Calculated properties

With PBEsol, we obtain for Fe6N2Si3 (R-3m, rhombohedral) (at 6 gigapascals) an average DOS within approximately ±0.4 eV of the Fermi level of 0.862 states/eV per atom, a spin polarization near EF of -11.41 % and a highest spin magnetic moment among all atomic sites of 1.784 μB. Calculations on K2InGaTe4 (I-4) (I-4 order with 33% unlike pairs) with HSE06 yield a formation energy per atom of -0.79 eV per atom. With AM05, we obtain for Li2PbS2Se2Sn (P-42m, tetragonal) (P2-ordered, unlike-pair fraction 67%) (remark: doubtful: it includes the strain energy of another functional's geometry) a ΔE vs. C2 order of 10.93 meV atom⁻¹. Calculations on Sb4Se3 (R-3m, rhombohedral) with rev-vdW-DF2 yield a formation energy per atom of -0.19 eV per atom.